With r²SCAN on r²SCAN+rVV10 geometries, we obtain for a surface Si atom (bonded to 3 Si, and to F of the adsorbate; 0.3 Å below the adsorbate-free surface's top heavy atom; one of 3 alike) beside reacted SF6 (split into F3S (on Si) and 3 × F (on Si)) on bare Si(100), with buckled dimers (p(2×2)) (coverage 0.85 per nm²) (remark: other products may be lower) a Bader atomic charge q(Si) in the electronic ground state of 0.84 e, a Bader charge of Si with the core hole (hole charge included) of -0.23 e and a spread of the Si 2p3/2 initial-state shifts across like atoms (highest minus lowest) of 0.15 eV.
With r²SCAN on r²SCAN+rVV10 geometries, we obtain for a surface Si atom (bonded to 3 O, and to N of the adsorbate; 1.4 Å below the adsorbate-free surface's top heavy atom) beside reacted ZrCp(NMe2)3 (split into C9H17N2Zr (on O) and C2H6N (on Si)) on dehydrated amorphous SiO2 surface exposing strained silicon atoms and bearing 1.4 free OH groups per square nanometer (coverage 0.69 per nm²) (remark: one small patch, and a learned potential made the glass; the surface is metastable, as it has a lower form; other products may be lower) a Bader atomic charge q(Si) in the electronic ground state of 3.20 e and a Bader charge of Si with the core hole (hole charge included) of 3.39 e.
With DFT (r2SCAN), we obtain for S_N in β-silicon nitride (charge -3, on the N site with 3 Si at 1.73 to 1.74 Å, atom: Si with 3 N at 1.98 to 1.99 Å, 1 S at 2.20 Å and 2 Si at 2.45 Å, 1.2 Å from the defect) a ground-state q_Bader(Si) of 2.38 e and a Δq_Bader(Si) relative to the pristine bulk of -0.70 e.
With DFT (r2SCAN), we obtain for V_C in 4H-silicon carbide (4H polytype, charge 0, on the C site with 4 Si at 1.89 Å) (remark: the vacancy's electrons may be shared out unevenly) a ⟨q_Bader⟩ over 2 Si atoms at 1.8 Å from the defect centre of 1.96 e, a ⟨q_Bader⟩ over 2 Si atoms at 1.9 Å from the defect centre of 1.97 e, a Bader partial charge q on one carbon atom lying 2.9 Å from the defect center of -2.63 e, a ⟨q_Bader⟩ over 3 C atoms at 3.0 Å from the defect centre of -2.64 e, a ⟨q_Bader⟩ over 8 C atoms at 3.1 Å from the defect centre of -2.74 e and a ⟨q_Bader⟩ over 2 Si atoms at 4.7 Å from the defect centre of 2.68 e.